DFT results

Compound & Symmetry & System & Theory & Remark & Result & observed \\
\hline
ReTl$_{2}$Cl$_{2}$Br$_{4}$ & #12 & - & HISS & not the ground state & net magnetization 0.33 μB/atom & - \\
Sn$_{6}$Au$_{3}$Pd(001) & #14 & 4.8 Å thick & r²SCAN & - & mean density of states in a window of roughly ±0.2 eV centred on E$_{F}$ 0.404 states/eV per atom & - \\
Nb3Ir & Pm-3n & - & optB86b-vdW & - & mean density of states in a window of roughly ±0.4 eV centred on E$_{F}$ 0.785 states/eV per atom & - \\
MgAg2SiSSe3 & Cm & Br substituting for Se (site 1 of 2), 1 in 12 & r²SCAN & - & total spin moment per cell 1 μ_B; largest on-site spin moment 0.260 μ_B & - \\
AlPt$_{2}$Mg & #123 & neutral vacancy on the aluminum sublattice, 32-atom simulation cell, with respect to the elemental phases & r²SCAN & - & E$_{form}$ 1.94 eV & - \\
AlIn$_{5}$P$_{5}$Sb & #156 & germanium dopant on a phosphorus site (site 2 of 5), 1/15 substitution & r2SCAN50 & - & computed maximum gap around the Fermi energy 1.010 eV; computed HOMO-LUMO energy gap ΔE$_{HL}$ 0.000 eV & - \\
WIr2Al & P4/mmm & (110) surface, 4.0 Å film & SCAN+rVV10 & - & mean density of states in a window of roughly ±0.2 eV centred on E$_{F}$ 0.781 states/eV per atom & - \\
Sn$_{2}$ScZr$_{5}$ & #139 & - & PET-MAD-S 1.6 (machine-learned potential) & - & V/N 22.1 A^3/atom & - \\
MoWTa$_{14}$ & #123 & neutral hydrogen in an interstitial position, 32-atom simulation cell & r2SCAN+D3(BJ)-ATM & - & mean density of states in a window of roughly ±0.4 eV centred on E$_{F}$ 1.091 states/eV per atom & - \\
WTa$_{2}$TeS$_{5}$ & #8 & - & r2SCAN+D3(BJ) & - & formation energy from the elements -0.96 eV/atom & - \\
Cd$_{2}$BaCs$_{2}$Te$_{4}$ & #12 & - & GGA-PBEsol & - & isotropic shear modulus μ (Hill approximation) 10.21 GPa; VRH Young's modulus 25.54 GPa; isotropic Poisson ratio (VRH) 0.251; longitudinal sound speed in the polycrystalline material 2.420 km/s; isotropic aggregate V$_{S}$ 1.396 km/s & - \\
Si$_{4}$C & #44 & neutral copper in an interstitial position, carbon-rich, 30 atoms/cell & GGA-PBEsol & - & E$_{form}$ 1.44 eV & - \\
Li8O2Br3Cl & Amm2 & - & GGA-PBEsol & - & excess enthalpy over a mechanical mixture of I4/mmm Li$_{4}$OBr$_{2}$ and I4/mmm Li$_{4}$OCl$_{2}$ 3.412 meV atom⁻¹; hole effective mass (harmonic mean over directions) 1.571 m0 & - \\
Sr2ScPd7P3 & I-4m2 & Y substituting for Sr, 1 in 4 & HSE & - & mean density of states in a window of roughly ±0.4 eV centred on E$_{F}$ 0.286 states/eV per atom & - \\
NiIrBaSi$_{2}$ & #119 & silver dopant on an iridium site, 1/5 substitution & r²SCAN & - & mean density of states in a window of roughly ±0.4 eV centred on E$_{F}$ 0.513 states/eV per atom & - \\
Cu$_{6}$ScO$_{8}$ & #225 & neutral vacancy on the oxygen sublattice, 30-atom simulation cell, with respect to the elemental phases & GGA-PBEsol & - & E$_{form}$ 2.18 eV & - \\
CoCr$_{3}$Te$_{4}$Br$_{4}$ & #1 & - & optB88-vdW & - & net magnetization 0.75 μB/atom & - \\
CaAlSiN3 & P21 & (100) surface, 14.7 Å film & HSE & - & surface energy γ 1.56 J m-2 & - \\
CsCl-type AuSc(110) & - & 14.2 Å thick & HSE & - & mean density of states in a window of roughly ±0.2 eV centred on E$_{F}$ 0.636 states/eV per atom & - \\
GaCaI$_{3}$(110) & #12 & 6.5 Å thick & GGA-PBEsol & - & CBM depth below vacuum 2.95 eV & - \\
Mg2LaSi2 & I4/mmm & neutral La-on-Mg antisite, 25-atom cell, from the pure elements & PET-OMAD-S (machine-learned potential) & - & E$_{form}$ 0.51 eV & - \\
TeO2 & Pmc21 & - & evGW@r2SCAN & - & computed energy band gap 5.01 eV & TeO2 (amorphous): optical gap 3.44 eV \\
In$_{4}$Se$_{3}$S & - & antimony dopant on a selenium site (site 3 of 3) in a sheet, 1/12 substitution & r2SCAN+D3(BJ) & doubtful & ionization potential 6.06 eV & - \\
Li4BaBi2 & R-3m & (10-10) surface, 5.6 Å film & DFT-LDA & doubtful: it includes the strain energy of another functional's geometry & surface energy γ 0.62 J m-2 & - \\